First-principles data

- non-crystalline Si₃N₄ with 4.3 surface NH₂ and 4.3 surface NH per square nanometer, reaction [C7H5O2]* + Ru(EtCp)2 → EtCp* + [C7H5O2]Ru(EtCp) (Ru(EtCp)2 = bis(ethylcyclopentadienyl)ruthenium) at a full inhibitor layer of benzoic acid (bound by PhCOOH + NH2* → C7H5O2* + NH3; 4.3 per nm²), less one molecule per cell,, 10 Pa gas pressure, 1.16 nm² cell: transition-state theory on r2SCAN+rVV10 (remark: not checked against measurements; from a constrained structure, not a true saddle; its edge-sharing tetrahedra may be unusually reactive; one patch of a glass that a learned potential made; the final products' energy is unknown; the slab has a lower form; with estimated vibrations) log₁₀ of the net reaction rate per surface site (s⁻¹) at 150 °C, side reactions ignored -75.8, log₁₀ of the net reaction rate per surface site (s⁻¹) at 250 °C, side reactions ignored -61.6, log₁₀ of the net reaction rate per surface site (s⁻¹) at 350 °C, side reactions ignored -51.9
- bare Mo(110) slab, C atom (bonded to 3 H and N; one of 2 alike) of intact adsorbed 1,3-dimethylimidazol-2-ylidene, coverage 0.89 × 10¹⁴ cm⁻²: r2SCAN ΔSCF on r2SCAN+rVV10 geometries (remark: its lab check passed, but had no case like this) C 1s core-level binding energy (CLBE, Fermi-level reference, aligned to one measured peak) 286.10 eV
- gaseous Ti(NH2)2, name: diamidotitanium: PBE0-D3(BJ)//ωB97X-D3(BJ) (remark: the singlet is spin-contaminated, so the true gap is probably about twice this) E(singlet) − E(triplet) 0.39 eV
- W(110) + (2×1)-O(3-fold hollow) at θ = 1/2, reaction HfCl4 → HfCl3* + Cl*, 10 Pa gas pressure, 1.13 nm² cell: transition-state theory on rev-vdW-DF2//r2SCAN+rVV10 (remark: this method missed its lab check on sticking probabilities; no saddle was found; the product can fall back, so it assumes a further step that takes 1 s) log₁₀ of the net reaction rate per surface site (s⁻¹) at 150 °C, side reactions ignored 4.2, log₁₀ of the net reaction rate per surface site (s⁻¹) at 250 °C, side reactions ignored 3.7, log₁₀ of the net reaction rate per surface site (s⁻¹) at 350 °C, side reactions ignored 1.2, log₁₀ of the net reaction rate per surface site (s⁻¹) at 450 °C, side reactions ignored -0.8
- NiAs-type NiBi (space group P63/mmc), r2SCAN structure: r2SCAN+SOC ballistic-limit conductance per cross-sectional area, current crossing the (0001) plane 0.709 ×10¹⁵ S/m², ballistic-limit conductance per cross-sectional area, current crossing the (101̄0) plane 0.773 ×10¹⁵ S/m², ballistic-limit conductance per cross-sectional area, current crossing the (112̄0) plane 0.790 ×10¹⁵ S/m², ballistic-limit conductance per cross-sectional area, current crossing the (101̄1) plane 0.748 ×10¹⁵ S/m²
- amorphous InGaZnO₄ quenched at 270 K/ps, Ga atom (neighbours O at 1.83, 1.86, 1.86 and 1.88 Å; nearest metal Zn at 3.03 Å), pristine structure from quench run 2: r2SCAN (remark: not checked against measurements; a learned potential made the glass) initial-state ΔBE(Ga 1s) vs. the Ga mean in the defect-free film 0.21 eV
- N on O's site in amorphous Ga-Zn oxide (Ga:Zn = 5:1), at an O site originally bonded to Ga at 1.87 Å, Ga at 1.93 Å, Ga at 1.95 Å: HSE06 (remark: a learned potential made the glass; not checked against measurements, and a related check on crystals missed; one site in one model) E(+/−) - E_VBM 1.95 eV
- hcp Mg (space group P63/mmc): PBEsol + Boltzmann transport with electron-phonon scattering phonon-limited electrical resistivity along a at 295 K 3.95 μΩ cm, phonon-limited electrical resistivity along c at 295 K 3.35 μΩ cm, phonon-limited resistivity 3/Tr(σ) at 295 K 3.73 μΩ cm, λ_mfp at 295 K, from ρλ/ρe-ph 25.2 nm